Computed values

We ran LAK on r²SCAN geometries on an O atom (bonded to 2 In and 2 Ga; 3.71 Å from the defect) at an O vacancy holding two H (charge +2; as one H on metal and a hydroxyl; the missing O was bonded to 3 In and 1 Zn; nearest metals In at 1.8 Å, Zn at 2.0 Å, In at 2.4 Å, In at 2.6 Å and Ga at 3.5 Å) in amorphous InGaZnO4 (remark: such values missed their lab check; a learned potential made the glass; includes a lasting rearrangement of the glass) and found that its ¹⁷O NMR quadrupolar coupling parameter C_Q is -1.88 MHz.